Relaxed structures from a DFT study of an ordered monolayer of the phosphonic acid C11H26NO3P (R-PO(OH)2 → RPO3H* + ½ H2, R = 11-aminoundecyl) on bare RuAl(110)

They can include metastable forms, forms that only their symmetry keeps from distorting, and reference structures, such as a clean host or a free molecule. Many lattices were held, and may come from another functional. Learned potentials proposed many of the starting structures, and made any amorphous part.

A slab (8 Al, 11 C, 25 H, 1 N, 3 O, 1 P and 8 Ru atoms), relaxed in rev-vdW-DF2 with the first 8 atoms held:
57
Lattice="5.9535 0 0 0 4.2098 0 0 0 42" pbc="T T F"
Al 1.488 0 1
Al 4.465 0 1
Ru 0 2.105 1
Ru 2.977 2.105 1
Ru 0 0 3.105
Ru 2.977 0 3.105
Al 1.488 2.105 3.105
Al 4.465 2.105 3.105
Ru 2.997 2.099 5.225
Ru 5.934 2.105 5.222
Al 1.5 4.205 5.184
Al 4.444 4.206 5.208
Ru 0.005 4.199 7.23
Al 1.499 2.102 7.275
Ru 2.952 4.19 7.351
Al 4.478 2.109 7.473
O 4.825 1.8 9.302
O 3.017 0.002 9.568
P 3.873 1.073 10.284
H 2.839 2.984 10.398
O 2.917 2.12 10.973
H 5.455 3.747 10.997
C 4.863 0.287 11.555
H 0.427 1.835 11.679
H 4.181 3.935 12.216
C 5.79 1.201 12.362
H 1.42 3.962 12.562
H 5.186 1.872 13
C 0.799 0.383 13.227
H 2.257 1.951 13.484
H 0.22 3.89 13.858
C 1.706 1.232 14.116
H 3.316 4 14.244
H 1.084 1.834 14.805
C 2.702 0.406 14.931
H 4.177 1.969 15.18
H 2.15 3.894 15.563
C 3.625 1.247 15.812
H 5.256 4.043 15.936
H 3.01 1.859 16.5
C 4.623 0.424 16.627
H 0.113 2.004 16.923
H 4.073 3.893 17.236
C 5.518 1.265 17.537
H 1.165 4.023 17.646
H 4.889 1.843 18.24
C 0.568 0.437 18.34
H 2.069 1.988 18.536
H 0.019 3.938 18.988
C 1.52 1.283 19.186
H 3.092 4.009 19.273
H 0.931 1.903 19.889
C 2.535 0.453 19.964
N 3.522 1.307 20.646
H 1.99 3.985 20.656
H 4.229 0.728 21.106
H 3.069 1.861 21.379

A slab (8 Al, 11 C, 25 H, 1 N, 3 O, 1 P and 8 Ru atoms), relaxed in rev-vdW-DF2 with the first 8 atoms held:
57
Lattice="-2.9768 4.2098 0 -2.9768 -4.2098 0 0 0 42" pbc="T T F"
Ru -2.977 -2.105 1
Al -4.465 0 1
Al -1.488 0 1
Ru -2.977 2.105 1
Al -1.488 -2.105 3.105
Ru -2.977 0 3.105
Ru 0 0 3.105
Al -1.488 2.105 3.105
Ru -2.999 -2.087 5.233
Al -4.503 0.012 5.2
Al -1.459 -0.007 5.211
Ru -2.95 2.089 5.214
Ru -3.011 0.034 7.239
Al -4.45 2.103 7.237
Al -1.492 2.089 7.447
Ru -2.992 4.176 7.376
O -3.68 -1.567 9.124
O -0.181 0.178 9.673
P -3.071 -2.577 10.136
H -1.206 -1.268 10.114
O -1.548 -2.166 10.405
H -3.898 -0.193 11.484
H -2.04 1.714 11.468
C -3.945 -2.345 11.695
C -3.693 -0.944 12.267
H -3.637 -3.136 12.401
H -2.621 -0.845 12.522
H -4.383 1.513 13.257
H -2.631 3.502 13.25
C -4.532 -0.629 13.504
C -4.224 0.763 14.055
H -4.353 -1.388 14.289
H -3.145 0.824 14.303
H -1.913 -0.93 14.997
H -3.145 -3.132 15.05
C -5.042 1.144 15.287
C -1.737 -1.667 15.804
H -3.631 2.604 16.031
H -4.868 0.403 16.091
H -2.368 0.87 16.733
H -3.618 -1.321 16.817
C -2.535 -1.263 17.042
C -2.188 0.137 17.544
H -1.106 0.193 17.768
H -2.359 -1.999 17.851
H -2.814 2.695 18.457
H -4.057 0.496 18.584
C -2.97 0.556 18.787
C -2.609 1.962 19.26
H -1.522 2.002 19.46
H -2.764 -0.166 19.6
H -1.477 -1.912 20.335
C -3.366 2.387 20.512
N -3.073 3.79 20.844
H -5.041 -0.289 20.963
H -3.119 1.677 21.334
H -0.536 -0.153 21.729

A slab (8 Al, 11 C, 25 H, 1 N, 3 O, 1 P and 8 Ru atoms), relaxed in rev-vdW-DF2 with the first 8 atoms held:
57
Lattice="5.9535 0 0 0 4.2098 0 0 0 42" pbc="T T F"
Al 1.488 0 1
Al 4.465 0 1
Ru 0 2.105 1
Ru 2.977 2.105 1
Ru 0 0 3.105
Ru 2.977 0 3.105
Al 1.488 2.105 3.105
Al 4.465 2.105 3.105
Al 1.475 0.001 5.179
Al 4.486 0.001 5.208
Ru 2.997 2.103 5.223
Ru 5.934 2.107 5.228
Ru 2.962 0.006 7.225
Al 1.476 2.102 7.286
Ru 0.023 0.009 7.354
Al 4.461 2.099 7.486
O 4.215 2.279 9.375
O 0.018 4.123 9.535
H 3.684 1.053 10.12
P 4.823 3.423 10.247
O 3.605 0.163 10.616
H 0.946 1.375 11.299
H 1.52 2.986 11.76
C 5.316 2.773 11.854
C 0.779 2.205 12.009
H 4.559 2.018 12.128
H 5.176 3.615 12.557
H 2.731 0.526 13.077
C 0.966 1.724 13.454
H 0.264 0.893 13.656
H 3.066 2.147 13.711
C 2.384 1.281 13.809
H 0.663 2.537 14.145
H 4.32 3.816 14.891
C 2.494 0.718 15.227
H 1.836 4.043 15.324
C 3.919 0.335 15.624
H 4.572 1.227 15.553
H 2.102 1.463 15.948
H 5.87 2.869 16.681
C 4.027 3.949 17.028
H 3.389 3.047 17.094
H 0.144 0.279 17.349
C 5.459 3.587 17.419
H 3.614 0.455 17.767
H 1.463 1.89 18.455
C 5.582 2.988 18.821
H 4.943 2.087 18.892
H 1.712 3.522 19.105
C 1.069 2.624 19.183
H 5.178 3.711 19.558
C 1.216 2.04 20.583
H 0.559 1.158 20.69
H 3.238 2.398 20.682
N 2.603 1.603 20.812
H 0.863 2.793 21.323
H 2.728 1.282 21.775

A slab (20 Al, 22 C, 50 H, 2 N, 6 O, 2 P and 20 Ru atoms), relaxed in rev-vdW-DF2 with the first 20 atoms held:
122
Lattice="-8.9303 8.4196 0 -2.9768 -4.2098 0 0 0 42" pbc="T T F"
Ru -2.977 -2.105 1
Al -4.465 0 1
Al -1.488 0 1
Ru -8.93 2.105 1
Ru -5.954 2.105 1
Ru -2.977 2.105 1
Al -10.419 4.21 1
Al -7.442 4.21 1
Al -4.465 4.21 1
Ru -8.93 6.315 1
Al -4.465 -2.105 3.105
Al -1.488 -2.105 3.105
Ru -5.954 0 3.105
Ru -2.977 0 3.105
Ru 0 0 3.105
Al -7.442 2.105 3.105
Al -4.465 2.105 3.105
Ru -8.93 4.21 3.105
Ru -5.954 4.21 3.105
Al -7.442 6.315 3.105
Al -10.408 4.236 5.13
Ru -2.963 -2.092 5.213
Al -7.431 0.001 5.213
Al -1.524 0.014 5.185
Ru -8.944 2.117 5.245
Ru -5.965 2.093 5.205
Ru -2.983 2.112 5.202
Al -7.424 4.213 5.172
Al -4.474 0.002 5.255
Ru -8.915 6.338 5.3
Ru -8.954 4.122 7.197
Ru -8.901 8.391 7.172
Al -4.449 -2.103 7.267
Al -4.479 2.114 7.277
Ru -5.967 4.187 7.27
Al -1.541 -2.111 7.437
Ru -5.945 -0.019 7.443
Ru -2.958 0.033 7.378
Al -7.422 2.065 7.359
Al -7.429 6.241 7.584
O -10.214 5.795 9.232
O -7.749 6.454 9.436
O -5.618 -0.198 9.642
O -3.015 0.07 9.597
H -3.778 2.614 10.126
P -9.121 6.408 10.135
H -1.553 -0.281 10.201
P -4.36 0.419 10.27
O -4.548 2.009 10.33
O -0.639 -0.555 10.565
H -9.117 3.523 10.601
H -7.46 3.979 11.027
C -8.503 3.988 11.392
H -4.742 -2.209 11.475
C -8.968 5.433 11.629
H -3.028 -1.879 11.665
H -5.819 5.428 11.754
C -4.294 -0.145 11.982
C -4.019 -1.65 12.096
H -9.969 5.439 12.098
H -7.16 1.634 12.269
H -8.289 5.972 12.313
H -5.263 0.118 12.441
H -3.52 0.442 12.51
C -8.224 1.705 12.568
C -8.629 3.176 12.682
H -1.35 -0.01 12.945
H -9.681 3.23 13.03
H -5.64 3.157 13.128
H -2.681 -3.78 13.362
C -4.094 -2.153 13.54
H -8.032 3.656 13.482
C -0.758 0.578 13.671
H -4.02 3.596 13.671
H -5.119 -1.985 13.926
C -8.455 0.976 13.893
C -5.094 3.706 13.919
H -3.429 -1.545 14.183
H -6.549 5.28 14.168
H -10.083 6.388 14.35
H -5.557 1.012 14.66
H -7.902 1.503 14.695
H -8.443 6.826 14.831
C -0.957 -0.006 15.069
H -3.916 1.478 15.114
C -9.508 6.935 15.123
C -5.363 3.077 15.288
H -2.02 0.11 15.363
C -4.98 1.601 15.398
H -6.441 3.189 15.526
H -9.901 4.27 15.628
H -3.349 -3.644 15.814
H -4.823 3.652 16.065
H -8.262 4.701 16.111
H -5.379 -1.045 16.172
C -9.323 4.778 16.424
C -9.727 6.251 16.472
H -3.732 -0.577 16.606
H -1.858 -2.089 16.775
C -5.199 1.018 16.796
H -6.721 6.278 16.832
C -4.791 -0.452 16.899
H -6.263 1.118 17.083
H -8.049 2.487 17.301
H -9.146 6.775 17.255
H -4.628 1.616 17.534
C -9.103 2.558 17.628
H -2.109 1.2 17.67
C -9.518 4.025 17.739
H -6.421 4.128 18.03
H -10.577 4.101 18.05
N -4.524 -2.444 18.314
C -4.983 -1.044 18.291
H -8.93 4.517 18.539
H -6.043 -0.91 18.595
N -5.845 4.591 18.739
C -9.263 1.772 18.924
H -4.369 -0.479 19.016
H -1.674 1.357 19.243
H -7.337 6.075 19.274
H -5.956 4.054 19.602
H -8.629 2.225 19.708

A slab (20 Al, 22 C, 50 H, 2 N, 6 O, 2 P and 20 Ru atoms), relaxed in rev-vdW-DF2 with the first 20 atoms held:
122
Lattice="2.9768 8.4196 0 -5.9535 4.2098 0 0 0 42" pbc="T T F"
Ru -2.977 2.105 1
Ru 0 2.105 1
Al -4.465 4.21 1
Al -1.488 4.21 1
Al 1.488 4.21 1
Ru -2.977 6.315 1
Ru 0 6.315 1
Al -1.488 8.42 1
Al 1.488 8.42 1
Ru -2.977 10.524 1
Ru 0 0 3.105
Al -1.488 2.105 3.105
Ru -2.977 4.21 3.105
Ru 0 4.21 3.105
Al -4.465 6.315 3.105
Al -1.488 6.315 3.105
Al 1.488 6.315 3.105
Ru -2.977 8.42 3.105
Ru 0 8.42 3.105
Al -1.488 10.524 3.105
Ru 0.016 2.133 5.227
Al -4.486 4.222 5.173
Al -1.468 4.228 5.186
Ru -3 6.318 5.242
Ru 0.008 6.323 5.209
Al -1.515 8.415 5.195
Al 1.51 8.431 5.169
Ru -2.97 10.511 5.201
Ru -0.006 10.526 5.241
Al -4.456 8.428 5.268
Ru -2.991 4.231 7.206
Ru 0.025 8.332 7.24
Al -1.473 2.081 7.307
Al -1.514 6.311 7.304
Al 1.517 6.277 7.315
Ru 2.955 8.369 7.27
Ru -0.042 4.249 7.376
Al -4.504 6.299 7.438
Ru -2.936 8.436 7.426
Al -1.481 10.487 7.356
O -3.104 2.478 8.783
O -4.533 6.211 9.379
O -3.204 8.401 9.627
O 0.195 4.219 9.666
H -0.747 3.943 10.123
H -4.494 4.733 10.056
P -4.433 7.617 10.06
P -3.199 2.938 10.31
O -4.505 3.809 10.48
H 1.039 8.601 10.482
O -1.937 3.645 10.742
H -1.363 9.324 10.798
C -0.538 9.884 11.278
H -2.695 6.056 11.449
C 0.726 9.03 11.454
H -1.422 1.26 11.793
C -4.456 7.309 11.832
H 0.592 2.494 12.021
H 2.227 6.662 12.029
H -0.205 7.177 12.092
C -3.182 6.567 12.299
H -0.901 10.238 12.261
H 1.355 4.057 12.358
C 0.517 7.919 12.483
H -2.451 7.308 12.664
C 1.809 7.214 12.894
H -1.617 4.485 12.966
H -4.166 4.775 12.97
H 2.569 7.974 13.164
C -3.46 5.522 13.383
H 0.052 8.36 13.388
H -2.605 9.276 13.666
H 0.831 5.515 13.818
C -2.19 4.809 13.853
C 1.6 6.27 14.078
H -0.677 2.484 14.243
H -3.144 2.899 14.195
H -3.974 5.991 14.243
H -1.546 5.521 14.403
C -3.08 9.772 14.536
C -2.469 3.592 14.736
H 1.175 6.842 14.926
H -2.349 10.525 14.89
C -1.205 2.837 15.152
H -1.536 7.603 15.197
H -4.055 7.985 15.254
H -3.024 3.907 15.641
H -5.685 4.675 15.593
C -3.329 8.732 15.628
H 0.797 9.367 15.577
H -0.51 3.53 15.665
C -1.48 1.648 16.074
C -2.06 8.011 16.084
C -0.213 0.901 16.491
H -1.359 8.743 16.53
H -3.821 9.207 16.498
H -0.519 5.774 16.596
H -3.039 6.165 16.608
H 0.506 1.631 16.91
H -1.999 2.012 16.982
H -1.698 11.238 17.04
C -2.329 6.876 17.072
H 1.788 7.485 17.11
C -1.068 6.119 17.492
C 2.513 8.215 17.519
H -2.048 4.228 17.826
C -2.16 11.701 17.933
H -0.382 6.802 18.03
H -2.848 7.277 17.964
H -4.402 4.01 18.32
C -1.371 4.909 18.369
H 2.034 8.657 18.416
H -0.723 9.464 18.544
H -3.133 9.898 18.626
N -0.146 4.155 18.677
C -2.371 10.621 18.991
H -0.373 3.325 19.231
H 0.487 4.724 19.247
H -1.927 5.243 19.273
N -1.087 9.993 19.342
H -2.781 11.082 19.907
H -1.202 9.324 20.107

A slab (20 Al, 22 C, 50 H, 2 N, 6 O, 2 P and 20 Ru atoms), relaxed in rev-vdW-DF2 with the first 20 atoms held:
122
Lattice="2.9768 8.4196 0 -5.9535 4.2098 0 0 0 42" pbc="T T F"
Ru -2.977 2.105 1
Ru 0 2.105 1
Al -4.465 4.21 1
Al -1.488 4.21 1
Al 1.488 4.21 1
Ru -2.977 6.315 1
Ru 0 6.315 1
Al -1.488 8.42 1
Al 1.488 8.42 1
Ru -2.977 10.524 1
Ru 0 0 3.105
Al -1.488 2.105 3.105
Ru -2.977 4.21 3.105
Ru 0 4.21 3.105
Al -4.465 6.315 3.105
Al -1.488 6.315 3.105
Al 1.488 6.315 3.105
Ru -2.977 8.42 3.105
Ru 0 8.42 3.105
Al -1.488 10.524 3.105
Al -1.466 8.449 5.128
Ru -2.988 2.126 5.202
Ru 0.002 2.113 5.202
Al -4.49 4.232 5.194
Al -1.453 4.218 5.222
Al 1.44 4.218 5.192
Ru -0.023 6.328 5.25
Al 1.505 8.428 5.17
Ru -2.949 6.353 5.257
Ru -2.972 10.512 5.274
Ru -2.995 4.155 7.233
Ru -2.915 8.311 7.182
Ru -0.032 8.395 7.189
Al -1.51 2.108 7.281
Al -4.493 6.225 7.329
Al 1.465 6.227 7.346
Ru 2.891 8.448 7.311
Ru 0.062 4.116 7.429
Al -1.471 10.523 7.462
Al -1.456 6.213 7.576
O 1.964 7.052 9.014
O -1.764 10.083 9.3
H -2.52 3.356 9.392
O -1.678 6.113 9.465
O 0.141 4.328 9.666
P -2.993 10.636 10.049
P -1.187 4.878 10.247
O -2.3 3.73 10.308
H 1.421 4.852 10.334
H -4.882 4.209 10.634
O -3.752 9.52 10.847
H 1.583 8.776 11.156
C -2.498 11.902 11.22
H -0.616 7.365 11.595
C 2.271 8.364 11.92
H -1.802 11.433 11.94
C -0.974 5.243 11.998
H -3.034 7.365 12.03
H 0.309 1.819 12.331
H -0.018 4.768 12.275
C -0.988 6.723 12.414
H -1.764 4.69 12.53
H 1.7 7.604 12.48
H -2.118 2.19 12.696
C -0.292 1.065 12.877
C -2.352 7.23 12.89
H -1.722 9.298 13.016
H -0.274 6.835 13.248
H 1.801 5.223 13.433
C -1.515 1.736 13.506
H -2.812 6.472 13.553
H -5.587 4.864 13.669
C -2.198 8.538 13.667
H 0.817 9.381 13.966
H -0.454 3.517 14.143
H -2.999 3.914 14.141
C -3.488 9.108 14.254
H -1.483 8.363 14.496
C -1.189 2.8 14.555
H -2.63 11.053 14.66
H -4.029 8.313 14.802
C -2.432 3.559 15.027
H 0.853 7.111 14.967
C -3.218 10.282 15.198
H -0.692 2.329 15.423
H -1.468 5.46 15.402
H -3.115 2.857 15.543
H -3.969 5.81 15.499
C 1.482 6.716 15.789
C -2.131 4.751 15.937
H -2.565 9.933 16.024
H 2.485 8.575 16.25
H 0.871 5.96 16.317
C -3.396 5.48 16.389
H 0.012 9.011 16.419
H 0.989 3.545 16.822
H -1.561 4.42 16.825
H -2.49 7.412 16.769
C 1.809 7.856 16.753
H -4.058 4.766 16.919
C -3.139 6.686 17.295
C 0.584 8.607 17.278
H 2.382 7.451 17.612
H -1.268 1.987 17.696
C -4.441 7.368 17.716
H -3.635 2.674 17.791
H -0.088 7.897 17.795
H 0.838 2.403 18.163
H -2.57 6.357 18.186
C 0.979 9.754 18.207
H -3.528 9.234 18.312
C -4.27 8.514 18.707
C -0.18 10.629 18.67
N 0.411 5.015 18.889
H -0.354 4.373 19.129
H 1.502 9.344 19.095
H -0.957 10.001 19.158
N -2.659 3.299 19.533
H 0.476 5.703 19.642
H -3.389 3.998 19.689
H -3.842 8.108 19.651
H -2.407 2.93 20.455

A slab (20 Al, 22 C, 50 H, 2 N, 6 O, 2 P and 20 Ru atoms), relaxed in rev-vdW-DF2 with the first 20 atoms held:
122
Lattice="2.9768 8.4196 0 -5.9535 4.2098 0 0 0 42" pbc="T T F"
Ru -2.977 2.105 1
Ru 0 2.105 1
Al -4.465 4.21 1
Al -1.488 4.21 1
Al 1.488 4.21 1
Ru -2.977 6.315 1
Ru 0 6.315 1
Al -1.488 8.42 1
Al 1.488 8.42 1
Ru -2.977 10.524 1
Ru 0 0 3.105
Al -1.488 2.105 3.105
Ru -2.977 4.21 3.105
Ru 0 4.21 3.105
Al -4.465 6.315 3.105
Al -1.488 6.315 3.105
Al 1.488 6.315 3.105
Ru -2.977 8.42 3.105
Ru 0 8.42 3.105
Al -1.488 10.524 3.105
Ru -2.966 2.098 5.202
Al -4.458 4.201 5.221
Al -1.511 4.209 5.188
Ru -0.02 6.315 5.217
Al -4.457 8.415 5.178
Al -1.497 8.414 5.186
Al 1.506 8.41 5.165
Ru -2.972 10.522 5.195
Ru 0.008 2.102 5.252
Ru -2.979 6.309 5.287
Ru -0.005 4.258 7.234
Ru 0.04 8.404 7.218
Al -1.481 2.168 7.334
Al 1.475 6.288 7.305
Ru 2.929 8.335 7.276
Ru -2.975 8.497 7.277
Al -1.464 10.531 7.303
Ru -2.97 4.187 7.356
Al -4.509 6.334 7.462
Al -1.481 6.366 7.493
O -1.401 1.185 8.985
O -1.823 6.627 9.347
O -4.367 6.47 9.442
O -2.963 4.361 9.617
P -3.017 5.865 9.977
H -3.009 3.159 10.322
H 0.386 2.283 10.404
P -1.64 1.424 10.495
O -2.955 2.195 10.783
H 0.517 7.641 10.755
H -2.935 11.478 10.814
O -0.418 2.239 11.054
C 1.17 8.289 11.37
H -0.925 5.257 11.613
C 2.497 7.606 11.729
C -2.941 6.114 11.757
H -3.026 7.205 11.898
H -5.771 4.133 12.22
H 1.714 5.628 12.164
H -3.844 5.665 12.207
H 0.607 8.531 12.291
C -1.649 5.546 12.398
H -1.76 9.67 12.473
H -2.438 3.56 12.72
C 2.27 6.432 12.685
H -1.157 6.343 12.983
H 0.085 3.553 13.087
C -1.912 4.339 13.3
C -2.392 10.083 13.282
H 1.613 6.771 13.512
H -1.808 10.914 13.727
C -0.637 3.745 13.9
H -3.219 8.18 13.908
H -1.405 1.724 13.988
H -2.603 4.636 14.113
H -0.666 8.162 14.195
C -2.647 9.019 14.348
H -4.896 5.758 14.378
H -0.162 4.481 14.576
C -0.892 2.442 14.659
C -1.371 8.476 14.991
H -3.302 9.44 15.137
C 0.377 1.798 15.217
H -2.16 6.502 15.362
H 2.576 8.2 15.428
H -1.6 2.634 15.49
H -0.857 9.288 15.54
H 0.347 6.434 15.701
H -3.896 3.827 15.84
H -5.031 6.743 15.839
C -1.626 7.293 15.924
C 0.114 0.542 16.049
C -0.35 6.7 16.521
C -4.568 4.157 16.656
H -2.314 7.591 16.739
H -1.184 4.727 16.789
H -0.594 0.796 16.863
H 1.33 4.554 17.047
H 0.175 7.47 17.12
H -2.411 10.609 17.062
H -4.026 4.952 17.203
H -2.883 2.063 17.334
C -0.61 5.465 17.384
C -1.847 11.398 17.597
C 0.668 4.804 17.898
H -0.162 2.819 18.068
H -1.266 5.742 18.231
C -0.557 10.808 18.17
H -2.5 11.73 18.43
H 1.234 5.522 18.527
H -1.405 8.863 18.575
H -2.967 3.167 18.713
C 0.4 3.533 18.696
H 1.035 8.701 18.815
N -4.292 7.093 19.088
C -0.786 9.622 19.101
H -0.261 3.772 19.557
H -4.484 6.248 19.633
N 0.498 9.097 19.592
H -3.753 7.714 19.698
H -1.369 9.954 19.98
H 0.348 8.336 20.258

A slab (20 Al, 22 C, 50 H, 2 N, 6 O, 2 P and 20 Ru atoms), relaxed in rev-vdW-DF2 with the first 20 atoms held:
122
Lattice="-8.9303 8.4196 0 -2.9768 -4.2098 0 0 0 42" pbc="T T F"
Ru -2.977 -2.105 1
Al -4.465 0 1
Al -1.488 0 1
Ru -8.93 2.105 1
Ru -5.954 2.105 1
Ru -2.977 2.105 1
Al -10.419 4.21 1
Al -7.442 4.21 1
Al -4.465 4.21 1
Ru -8.93 6.315 1
Al -4.465 -2.105 3.105
Al -1.488 -2.105 3.105
Ru -5.954 0 3.105
Ru -2.977 0 3.105
Ru 0 0 3.105
Al -7.442 2.105 3.105
Al -4.465 2.105 3.105
Ru -8.93 4.21 3.105
Ru -5.954 4.21 3.105
Al -7.442 6.315 3.105
Al -10.408 4.238 5.13
Ru -2.964 -2.094 5.214
Al -7.43 0.001 5.211
Al -1.524 0.014 5.185
Ru -8.945 2.117 5.246
Ru -5.966 2.094 5.205
Ru -2.983 2.111 5.202
Al -7.425 4.213 5.172
Al -4.474 0.001 5.255
Ru -8.914 6.338 5.3
Ru -8.956 4.119 7.197
Ru -11.877 4.182 7.171
Al -4.449 -2.104 7.268
Al -4.479 2.113 7.277
Ru -5.966 4.189 7.269
Al -1.541 -2.112 7.436
Ru -5.947 -0.02 7.441
Ru -2.959 0.033 7.377
Al -7.423 2.066 7.361
Al -7.431 6.237 7.588
O -10.219 5.788 9.232
O -7.76 6.467 9.435
O -5.624 -0.199 9.641
O -3.019 0.072 9.595
H -3.783 2.619 10.121
P -9.13 6.405 10.138
H -1.569 -0.286 10.203
P -4.365 0.423 10.265
O -4.557 2.013 10.311
O -0.66 -0.565 10.577
H -9.105 3.518 10.606
H -7.451 3.98 11.038
C -8.496 3.986 11.398
H -4.744 -2.198 11.483
C -8.967 5.43 11.631
H -3.03 -1.865 11.67
H -5.809 5.429 11.759
C -4.297 -0.13 11.98
C -4.02 -1.635 12.101
H -9.967 5.431 12.103
H -7.153 1.634 12.284
H -8.29 5.975 12.313
H -5.267 0.134 12.437
H -3.525 0.46 12.506
C -8.219 1.705 12.576
C -8.625 3.176 12.689
H -1.33 0.01 12.957
H -9.678 3.228 13.033
H -5.641 3.159 13.131
H -2.667 -3.748 13.383
C -4.093 -2.13 13.547
H -8.032 3.656 13.491
C -0.747 0.604 13.685
H -4.023 3.596 13.683
H -5.118 -1.967 13.933
C -8.459 0.975 13.899
C -5.098 3.706 13.925
H -3.431 -1.515 14.187
H -6.554 5.279 14.167
H -10.059 6.413 14.362
H -5.569 1.01 14.66
H -7.911 1.501 14.705
H -8.425 6.861 14.853
C -0.95 0.021 15.083
H -3.93 1.474 15.123
C -9.492 6.963 15.139
C -5.375 3.074 15.293
H -2.014 0.13 15.371
C -4.995 1.598 15.402
H -6.453 3.187 15.526
H -9.88 4.298 15.638
H -3.349 -3.615 15.831
H -4.837 3.648 16.072
H -8.244 4.732 16.131
H -5.398 -1.049 16.166
C -9.307 4.806 16.438
C -9.714 6.278 16.486
H -3.754 -0.583 16.618
H -1.847 -2.064 16.784
C -5.222 1.012 16.798
H -6.7 6.305 16.837
C -4.816 -0.458 16.9
H -6.288 1.113 17.079
H -8.03 2.518 17.311
H -9.138 6.802 17.273
H -4.654 1.608 17.54
C -9.085 2.584 17.636
H -2.136 1.191 17.666
C -9.505 4.049 17.751
H -6.393 4.153 18.022
H -10.566 4.121 18.057
N -4.561 -2.451 18.317
C -5.025 -1.053 18.288
H -6.089 -0.922 18.578
H -8.923 4.54 18.554
N -5.821 4.614 18.736
C -9.243 1.792 18.928
H -4.424 -0.485 19.023
H -1.721 1.35 19.245
H -7.319 6.089 19.277
H -5.932 4.07 19.595
H -8.613 2.243 19.716

A slab (20 Al, 22 C, 50 H, 2 N, 6 O, 2 P and 20 Ru atoms), relaxed in rev-vdW-DF2 with the first 20 atoms held:
122
Lattice="2.9768 8.4196 0 -5.9535 4.2098 0 0 0 42" pbc="T T F"
Ru -2.977 2.105 1
Ru 0 2.105 1
Al -4.465 4.21 1
Al -1.488 4.21 1
Al 1.488 4.21 1
Ru -2.977 6.315 1
Ru 0 6.315 1
Al -1.488 8.42 1
Al 1.488 8.42 1
Ru -2.977 10.524 1
Ru 0 0 3.105
Al -1.488 2.105 3.105
Ru -2.977 4.21 3.105
Ru 0 4.21 3.105
Al -4.465 6.315 3.105
Al -1.488 6.315 3.105
Al 1.488 6.315 3.105
Ru -2.977 8.42 3.105
Ru 0 8.42 3.105
Al -1.488 10.524 3.105
Ru -2.994 2.124 5.197
Ru 0 2.123 5.207
Al -4.479 4.229 5.237
Al -1.484 4.213 5.247
Ru -2.98 6.301 5.206
Ru 0.027 6.3 5.2
Al -1.498 8.413 5.171
Al 1.498 8.434 5.167
Al -4.458 8.405 5.252
Ru -2.98 10.525 5.273
Al -1.531 2.132 7.249
Al -1.45 6.27 7.225
Ru 0.002 8.399 7.2
Al -4.477 6.321 7.316
Ru -2.876 8.339 7.327
Ru 2.875 8.478 7.308
Al -1.453 10.565 7.348
Ru -2.996 4.238 7.395
Ru -0.019 4.184 7.442
Al 1.47 6.231 7.393
O 2.043 7.134 9.054
O -1.894 9.838 9.101
O -0.306 4.036 9.602
O -2.908 4.091 9.587
H -1.752 6.6 9.862
P -2.854 10.681 9.996
H -4.17 3.693 10.31
P -1.586 4.451 10.312
H 1.597 4.785 10.47
O -1.585 6.028 10.653
O -2.037 11.744 10.806
H -2.308 1.794 11.066
C -3.749 9.642 11.133
H -0.617 1.824 11.586
H -2.044 8.367 11.625
H 1.483 6.083 11.659
H -4.134 7.036 11.755
C -1.633 2.158 11.865
C -1.677 3.692 11.936
C -2.939 8.787 12.117
H -2.63 4.026 12.383
H 0.382 8.026 12.409
H -0.862 4.087 12.566
C -3.826 7.648 12.627
H 1.197 3.872 13.041
H -2.578 9.411 12.956
H -4.414 5.023 13.139
H 2.03 8.113 13.063
C -2.055 1.546 13.2
C 0.987 8.441 13.24
H -2.25 6.326 13.301
H -0.112 10.291 13.427
C -3.205 6.736 13.681
H 0.03 5.9 13.834
H -1.421 1.957 14.011
C -4.158 5.597 14.053
H -5.114 6.031 14.404
H -1.812 11.344 14.501
H 1.64 6.05 14.559
H -2.957 7.321 14.588
C 0.481 7.878 14.568
C 0.583 6.359 14.678
H -0.572 8.185 14.715
H -2.655 4.223 14.803
C -3.629 4.643 15.121
H -0.372 3.824 15.235
C -4.598 3.501 15.429
H 1.05 8.342 15.399
H -2.6 12.346 15.725
H -2.276 9.256 15.903
H 1.216 3.992 15.995
C 0.035 5.804 15.993
C 0.153 4.284 16.097
H -3.423 5.21 16.05
H -1.025 6.101 16.1
H -0.147 10.555 16.23
C -1.128 10.977 16.524
H -0.763 1.737 16.55
H 0.571 6.269 16.844
C -2.097 9.836 16.83
H -3.081 10.255 17.118
H -2.715 7.179 17.255
C -0.272 2.173 17.444
H -3.917 3.139 17.449
C -0.412 3.695 17.39
H -5.155 6.106 17.372
H -1.479 3.972 17.485
H -0.617 8.49 17.654
H 1.763 8.088 17.868
C -1.606 8.901 17.934
C -2.56 7.742 18.206
H 0.1 4.149 18.261
H -3.549 8.143 18.494
C -0.876 1.524 18.694
N 2.154 8.478 18.731
H -1.934 1.827 18.789
H -2.83 12.362 18.783
H -1.455 9.46 18.875
H -1.129 6.569 19.127
N -2.069 6.926 19.314
H -2.677 6.128 19.504
H -0.367 1.902 19.598
